amorphous InGaZnO4 (cooled at 3 K/ps), In atom (bonded to 5 O; 3.65 Å from the defect) at an O vacancy (charge 0; the missing O was bonded to 1 Ga and 2 Zn; nearest metals Zn at 1.5 Å, Ga at 1.7 Å, Zn at 1.9 Å, Zn at 3.2 Å and Zn at 3.5 Å); HSE06 on r2SCAN geometries (remark: such values missed their lab check, which had only other elements; a learned potential made the glass); quadrupole coupling C_Q of ¹¹⁵In 254 MHz